Calculated properties

When Al-doped Rh Σ5 (310)[001] symmetric tilt grain boundary (fcc) (substituting on the most open Rh site, one solute atom per 0.91 nm²) is calculated with r2SCAN (remark: this method missed its lab check), the segregation energy from a substitutional site in bulk Rh (negative if bound) is 0.16 eV.